crystal; symmetry; case; method; remark; ²⁹Si Fermi contact term [MHz]; anisotropic HF interaction constant b for ²⁹Si (defined by A∥ = a + 2b) [MHz]
diamond cubic Si; Fd-3m; Au on Si's site next to Ga on Si's site, charge -1, spin 1/2, about Cs symmetry, nucleus: Si with 3 Si at 2.32 to 2.36 Å and 1 Au at 2.36 Å, 4.1 Å from the atom with the most spin; DD-PBE0 on HSE06 geometries; "rough, as it's sensitive to the k-mesh; the isotropic part lacks core polarization"; 20.4; 1.19
4H-SiC; -; vanadium at the Si position complexed with Be at the Si position, 4H polytype, charge 0, spin 1/2, on the hexagonal site of Si and the quasi-cubic site of Si, about C1 symmetry, nucleus: Si with 4 C at 1.86 to 1.90 Å, 1.86 Å from the atom with the most spin, the 3rd highest in isotropic coupling's size of 3 such; r²SCAN on HSE06 geometries; the isotropic part lacks core polarization; 23.2; 0.46